optB86b-vdW gives Cu₂C₂N₂SeS [Cm] a calculated band gap of 1.90 eV.
HSE06 hybrid DFT gives the (010) surface of MgHgS2 [Cm] (10.3 Å film) a calculated band gap of 2.62 eV.
HSE06 hybrid DFT predicts that Au₃Na₂KP₂ [R-3m] has a calculated band gap of 0.90 eV.
r2SCAN meta-GGA predicts that Pt₂KRbO₄ (010) [Amm2] (4.7 Å slab) has a calculated band gap of 0.00 eV.
r2SCAN meta-GGA predicts that V3Pd6CuAg2 [Cmmm] has a calculated band gap of 0.00 eV.
DFT-LDA gives Ta₂HfGe₂ (100) [P4/mbm] (6.9 Å slab) a calculated band gap of 0.00 eV.
HSE06 hybrid DFT predicts that BiCaBa [P4/nmm] has a calculated band gap of 0.00 eV.
HISS+SOC predicts that the (001) surface of PbTe2 [Pnnm] (9.5 Å film) has a calculated band gap of 0.56 eV.
HSE03 predicts that Al₂GaBP₄ (11-20) [P3m1] (7.4 Å slab) has a calculated band gap of 1.97 eV.
N12-SX gives Al₂Si₂O₇ (010) [P2₁/c] (14.0 Å slab) a calculated band gap of 6.46 eV.
HSE06 hybrid DFT gives Ni₅Ir [C2/m] a calculated band gap of 0.00 eV.
HSE06 hybrid DFT predicts that AlPd₂ (001) [Pnma] (15.6 Å slab) has a calculated band gap of 0.00 eV.
DFT (PBEsol) predicts that Mo₅W₂ [I4/mmm] has a calculated band gap of 0.00 eV.
rMS-RPBEl predicts that GaAlNi₄TiSc [Imm2] has a calculated band gap of 0.00 eV.
HISS predicts that Ru₅Nb₂Ta [Pbam] has a calculated band gap of 0.00 eV.
vdW-DF-cx predicts that Co₂CaAs₂ [I4/mmm] has a calculated band gap of 0.00 eV.